Calculated properties

a-GaZnO (Ga:Zn = 5:1), Ga atom (bonded to 5 O; 3.55 Å from the defect) at an O vacancy (charge 0; the missing O was bonded to 1 Ga and 2 Zn; nearest metals Ga at 1.5 Å, Zn at 1.6 Å, Zn at 2.5 Å, Ga at 3.2 Å and Ga at 3.5 Å) by r²SCAN (remark: such values missed their lab check; a learned potential made the glass) → ⁷¹Ga NMR quadrupolar coupling parameter C_Q -8.3 MHz, quadrupolar asymmetry parameter ηQ 0.41
Si0.5Ge0.5(100)-(2×1) with the dangling bond of every dimer atom saturated by one H, Cl atom (in Cl3Si; bonded to Si; one of 3 alike) of the adsorbed product of the step Si-H* + SiCl4 → Si-SiCl3* + HCl, adsorbate coverage of 0.82 per nm² by HSE06 ΔSCF on r2SCAN+rVV10 geometries (remark: its lab check passed, but had no case like this; one random arrangement of the alloy; the product may have lower forms) → EB(Cl 2p3/2) (adsorbate-free surface E_vac = 0, calibrated to one experimental line) 204.39 eV
the first transition state in the aqueous oxidation of the Si-Si bond of SiH(OH)-Si on an edge of a ten-atom cage cut from silicon and capped with H, as on a (100) face (a cluster model of silicon) by ClO⁻, 3 further explicit waters, etchant at 1 mol/L, multistep oxidation; at this point: Si-O forms by ωB97M-V/SMD//B3LYP-D4 → Si-Si WBO (bond to leaving group) 0.92, IAO atomic charge at the Si centre 0.82 e, q_IAO(leaving Si) -0.03 e, Wiberg index for the partially formed Si-O bond 0.19
an O vacancy with added F near the interface of amorphous Al2O3 on amorphous SiO2, 0.5 Å into the amorphous SiO2 from interface 1 by r²SCAN (remark: one site in one model; includes a wider rearrangement of the stack; not checked against measurements) → binding energy (positive if bound) relative to interstitial F 4.7 Å into the amorphous SiO2, Fermi level at mid-gap of amorphous Al2O3 3.04 eV, F binding energy relative to interstitial F 4.7 Å into a-SiO2, positive if bound, EF at the CBM of a-Al2O3 0.61 eV
Al3GaP4 (P-43m, cubic), Y replacing Ga, alloy with an ordered atomic arrangement by HSE → shortest Y–P bond length, q = 0 2.64 angstrom, off-center distance of the Y dopant, charge state 0 0.03 angstrom
AlCl3F adsorbed on Al-terminated Al3Ta(110) precovered with 8.6 F per nm², slab cell with a surface area of 1.4 nm² by optB88-vdW//rev-vdW-DF2 (remark: the same calculation in rev-vdW-DF2 missed its lab check on clean surfaces; the surface itself rearranges; an adsorbed state may be short-lived; it binds differently on the clean surface) → change in adsorption energy relative to the clean surface (positive = weaker binding) 0.27 eV
AlN(10-10), with one NH2 on each top Al and one H on each top N, etch step *Al + *NH + HCl(g) + H2O(g) → *Al-Cl + *NH-H + H2O(g) (HCl splitting its H-Cl bond over Al and NH, with H2O as the proton's relay), 0.93 nm² cell by r2SCAN+rVV10 → equilibrium length of the product's new Al-Cl bond 2.31 angstrom, equilibrium length of the product's new N-H bond 1.02 angstrom
amorphous In2O3, O atom (bonded to 3 In; 2.67 Å from the defect) at interstitial H (charge -1; as H on metal; nearest metals In at 1.9 Å, In at 2.1 Å, In at 2.9 Å, In at 3.3 Å and In at 3.4 Å) by r²SCAN (remark: not checked against measurements; a learned potential made the glass; usually not the lowest form at this charge; without the cell's charged background, about 0.2 eV higher per unit of positive charge; with the core hole its sign may differ) → initial-state O 1s core-level binding energy shift relative to the O average in the defect-free film -0.13 eV, initial-state O 1s core-level binding energy shift relative to the same atom in the defect-free structure 0.10 eV
Mg→Ru substitution (Mg in place of Ru) at the Σ3 (111)[1-10] symmetric tilt GB in CsCl-structure RuAl, areal solute density 1/0.62 nm⁻² by r²SCAN (remark: not checked against measurements; the fracture surfaces are metastable) → change in ideal work of separation per segregant atom, Rice-Wang thermodynamic model, segregant at its most favourable site on either fracture surface (negative if embrittling) -2.41 eV, ΔW_sep per unit area with the solute on its preferred fracture surface, at the most stable site -0.63 J/m^2, E(solute at its most stable site on either fracture surface) − E(solute substituted in bulk RuAl) -2.50 eV
zinc-blende GaP (F-43m), N on P's site next to a vacancy of P, charge 0, spin 1/2, about C1 symmetry, nucleus: Ga with 4 P at 2.36 to 2.37 Å, 3.93 Å from the atom with the most spin by r2SCAN on HSE06 geometries (remark: this charge is never the stable one) → spin-up minus spin-down electron count in the atom's Voronoi cell 0.018 electrons
NH3 adsorbed on a (211) rhodium surface already carrying 1.7 ethylcyclopentadienyl ligands per square nanometer, slab cell with a surface area of 1.78 nm² by rev-vdW-DF2 → adsorbate net charge from Bader charge analysis 0.14 e, change in surface work function after adsorption -0.26 eV, top harmonic vibrational frequency of the adsorbed species 3448 1/cm
aqueous cleavage of the Sn-O bond of Sn(OH)3-OZn(OH)(H2O)2 (a cluster model of an oxide of In, Ga, Zn or Sn, such as IGZO or ITO) by acid hydrolysis with H3O⁺, 1 M etchant, +3 explicit H2O, hydrolytic cleavage by LC-ωPBE-D3(BJ)/SMD//B3LYP-D4 (remark: this method missed its lab check; the metal has fewer neighbors than in many solids, so may react far more easily than its film; the metal may hold too few waters; ωB97M-V's barriers on metals are below measured ones; forms with a further bridge, which can be much lower, were left out) → Gibbs free energy of activation ΔG‡ at 25 °C for the greatest climb from the reactants or any previously reached minimum 49.4 kJ mol⁻¹, log10 k (Eyring, per bond, k in s⁻¹, 25 °C, 1 M etchant) 4.1
(101) surface of α-cristobalite SiO2 with 4.9 Q³ silanols/nm², those unreacted O-H bonds that were held in place (5 per cell) around the step O-H* + BCl3 → O-BCl2* + HCl, 1.6 nm² per periodic cell by finite-field PBEsol (remark: not checked against measurements; the product may have lower forms; each bond is taken as a local mode) → total IR intensity of their stretching modes after the reaction step (electric field normal to the surface) 39 km/mol
hydroxyl-terminated hexagonal La2O3(0001) with a surface OH density of 10.0 nm⁻², band of the bend of OH bonded to three La (mixed with the bend of OH bonded to two La; the 3rd highest in wavenumber of 3 such; 5 modes per cell) at the reacting site before the step O-H* + MoO2Cl2 → O-MoO2Cl* + HCl, 1.2 nm² per periodic cell by r2SCAN+rVV10 (remark: such values missed their lab check in r2SCAN+rVV10; one of several forms of this termination; less sure, as it couples to atoms that were held) → intensity-weighted band centre (harmonic) 530 1/cm, harmonic wavenumber after deuteration (H → D) 412 1/cm
reaction of HCl with Cd(OH)(SeH)(H2O)2 in water to give CdCl(OH)(H2O)2 and SeH2, purely implicit solvation in pure water, undissociated molecules at 1 M by ωB97M-V/SMD//B3LYP-D4 (remark: checked against only a few measurements) → ΔG at 25 °C -28.9 kJ mol⁻¹, electronic energy of reaction -26.3 kJ mol⁻¹
asymmetric 27.8° grain boundary (2 -8 7)/(-10 4 1) (Σ13) in fcc Cu by r²SCAN → interface excess volume per area 0.19 angstrom